Simulation summary

crystal	case	method	remark	result
bare ruthenium(0001)	reaction Hf(MeCp)2Me(OMe) → C14H19HfO* + H* (by C-H scission; Hf(MeCp)2Me(OMe) = methoxo(methyl)bis(methylcyclopentadienyl)hafnium), lateral cell area 1.01 nm², under 10 Pa of gas	transition-state theory on r2SCAN+rVV10	this method missed its lab check on sticking probabilities; crowded by its periodic images; other bonds change too	log10(k_rev/s⁻¹) at 250 °C 4.7; lg of the reactive collision probability at the surface at 250 °C 0.0
Si0.5Ge0.5(100) with OH on each dimer's Si and H on its Ge, on alternate sides of the row	reaction Ge-H* + MoCl5 → Ge-MoCl4* + HCl at a full inhibitor layer of (dimethylamino)trimethylsilane (bound by SiMe3(NMe2) + H* → SiC3H9* + C2H7N; 3.3 per nm²), lateral cell area 1.22 nm², under 10 Pa of gas	transition-state theory on r2SCAN+rVV10	not checked against measurements; an electron may have moved between the precursor and the surface; from a constrained structure, not a true saddle; one random arrangement of the alloy; with estimated vibrations	log10(A / s⁻¹) for the reaction from the adsorbed state at 400 °C 12.8; log10[k(400 °C)/s⁻¹] for the adsorbed precursor state reacting -17.0
clean TiN(100)	reaction WOCl4 → WOCl3* + Cl* at a full inhibitor layer of butanethiol (bound by BuSH → C4H9S* + ½ H2; 5.6 per nm²), less one molecule per cell,, lateral cell area 1.78 nm², under 10 Pa of gas	transition-state theory on optB88-vdW//r2SCAN+rVV10	not checked against measurements; a product has no bond to the surface, and might desorb; other bonds change too; the adsorbed precursor is ionized, so this holds only at about one per cell; the inhibitors move aside, over an unknown barrier; the product can fall back, so it assumes a further step that takes 1 s; the reference layer relaxed to a lower form; the top may be a constrained point on the way into the layer; with estimated vibrations	common logarithm of the net per-site reaction rate in s⁻¹ at 250 °C, competition from other reactions ignored -8.9; common logarithm of the net per-site reaction rate in s⁻¹ at 400 °C, competition from other reactions ignored -10.1; common logarithm of the net per-site reaction rate in s⁻¹ at 550 °C, competition from other reactions ignored -10.8
bare copper(111)	bis(N,N'-diisopropylacetamidinato)manganese adsorbed, lateral cell area 1.48 nm², under 10 Pa of gas	transition-state theory on rev-vdW-DF2//r2SCAN+rVV10	this method missed its lab check on desorption; crowded by its periodic images; the adsorbed molecule has a nearly broken bond	log10 of the equilibrium site occupancy (fraction of sites) by the intact molecule at 250 °C, neglecting reactions -1.1
hydroxyl-covered (-111) face of monoclinic-phase HfO2 with 2.3 singly coordinated and 2.3 bridging OH species per nm²	reaction O-[C3H9Si]* + MoO2Cl2 → O-MoO2Cl* + [C3H9Si]Cl at a full inhibitor layer of (dimethylamino)trimethylsilane (bound by SiMe3(NMe2) + H* → SiC3H9* + C2H7N; 3.1 per nm²), 1.31 nm² of surface per supercell	rev-vdW-DF2//r2SCAN+rVV10	not checked against measurements	reaction energy with the products still adsorbed, referenced to the separated reactants -0.86 eV; ΔE_rxn (separated reactants → separated products) -0.82 eV
methylated amorphous SiO2 as a model for SiOCH, with 2.8 Si–CH3 nm⁻² and 1.4 OH nm⁻²	reaction C10H23Si* + H2 → C10H24Si + H* at a full inhibitor layer of (dimethylamino)dimethyl(octyl)silane (bound by SiMe2(nOct)(NMe2) + H* → SiC10H23* + C2H7N; 0.7 per nm²), 1.45 nm² of surface per supercell	optB88-vdW//r2SCAN+rVV10	r2SCAN+rVV10 missed its lab check on layers' densities and losses; crowded by its periodic images; one patch of a glass that a learned potential made; the slab may have a lower form	activation energy E_a referenced to the adsorbed state 2.60 eV; E_TS relative to the separated reactants 2.47 eV
wurtzite CoO(0001) with 5.7 bridging OH per nm² (a model of cobalt's native oxide)	reaction C4H12NOSi* + H* → C4H13NOSi at a full inhibitor layer of bis(dimethylamino)dimethylsilane (bound by SiMe2(NMe2)2 + H* → SiC4H12N* + C2H7N; 2.8 per nm²), 1.40 nm² cell	transition-state theory on optB88-vdW//r2SCAN+rVV10	r2SCAN+rVV10 missed its lab check on layers' densities and losses; the saddle may be that of another motion; this method nearly closes the oxide's gap	forward Arrhenius activation energy at 250 °C 1.34 eV; log10[k₊ (s⁻¹)] for the forward reaction at 250 °C 0.9; log10(k_rev/s⁻¹) at 250 °C 11.0
bare tungsten(110)	MoO2Br2 adsorbed on a full inhibitor layer of bis(dimethylamino)dimethylsilane (bound by SiMe2(NMe2)2 → SiC4H12N* + C2H6N*; 1.3 per nm²), 1.48 nm² of surface per supercell	optB88-vdW//r2SCAN+rVV10	not checked against measurements	molecular ΔE_ads (negative for binding) -1.04 eV